| compound | symmetry | system | expt. | method | remark | result |
|---|---|---|---|---|---|---|
| InAuPt2La3Mg2 | No. 38 | - | - | PBEsol | - | formation energy -0.84 eV/atom |
| Cu4CaSb2 | No. 136 | - | - | r2SCAN | - | density of states within about 0.4 eV of the Fermi level 0.247 states/eV per atom |
| wurtzite indium mononitride(10-10) slab | No. 186 | 12.3 Å film | InN (P63mc): electron affinity = 5.8 eV | r2SCAN | - | electron affinity 4.87 eV |
| Sn4CuCo | No. 166 | - | - | PBEsol | - | bulk modulus 89 GPa |
| CdZn3Ca3 | No. 44 | - | - | optB88-vdW | - | density of states within about 0.4 eV of the Fermi level 0.684 states/eV per atom; energy of mixing from Ca3Zn4 and Ca3Cd4 in the Immm structure 23.34 meV/atom |
| TiAlSiN(10-10) slab | No. 186 | 12.3 Å film | - | r2SCAN | doubtful: the cells may differ in a second way, such as a distortion that only some of them made, so their differences needn't come from the stated change | mean distance to the nearest neighbour 2.077 Å; shortest distance between two atoms 1.752 Å |
| CrRuO4 | No. 65 | - | - | mBEEF | doubtful: it includes the strain energy of another functional's geometry | formation energy -1.68 eV/atom |
| In2Si2Te5S | - | sheet | - | PBEsol+D3(BJ) | doubtful | electron affinity 4.55 eV |
| HP2-silicon(IV) sulfide | - | Fe_{Si} defect (site 2 of 3), 1 in 12 | - | r2SCAN | doubtful: it includes the strain energy of another functional's geometry | substitution energy 2.44 eV |
| Pt2Rh5 | No. 139 | - | - | PBEsol | - | density of states within about 0.2 eV of the Fermi level 1.448 states/eV per atom |
| trinickel carbide | No. 182 | - | - | r2SCAN-L | - | density of states within about 0.4 eV of the Fermi level 0.685 states/eV per atom |
| Ga6Hg3AgBa2 | No. 187 | - | - | r2SCAN | - | formation energy -0.26 eV/atom |
| Zn2Cd2S3Te(11-20) slab | No. 160 | 8.1 Å film | - | PBEsol | - | electron affinity 3.96 eV |
| PuNTe | No. 129 | v_{Te}^0 defect, 24-atom cell, from the pure elements | - | SevenNet-l3i5 (machine-learned potential) | doubtful: it includes the strain energy of another functional's geometry | formation energy 1.22 eV |
| MoHfN | No. 129 | Zr_{Hf} defect, 12.5% Zr | - | PBEsol | - | density of states within about 0.4 eV of the Fermi level 0.415 states/eV per atom |
| YScGa | - | (100) film, about 8 Å thick (on the ordered crystal's own axes) | - | SG4 | - | calculated band gap 0.00 eV |